First-principles data

tetragonal LiCrTcO₄ (P4₁22, tetragonal); r²SCAN+U; magnetic moment 0.0 μB/atom
C14 TaCo2 (P63/mmc); r²SCAN; magnetic moment 1.1 μB/atom